AuInSeTe [R3m, no. 160], +0.8% [0001] uniaxial strain / PBE / calculated band gap 0.0 eV
hafnium molybdenum carbide HfMoC2 [P4/mmm, no. 123] / PBEsol / bulk modulus 302 GPa
pyrite-type palladium disulfide [Pa-3, no. 205] / PBE / density 5.361 g/cm³ / mean distance to the nearest neighbour 2.213 Å / lattice constant a 5.956 Å / mean distance from the S site to its 4 nearest neighbours 2.410 Å [experimental value: PdS2 (orthorhombic, Pbca): density = 4.71 g/cm³]
zirconium nickel phosphide ZrNiP [P-62m, no. 189] / SevenNet-l3i5 (machine-learned potential) / formation energy -1.1 eV/atom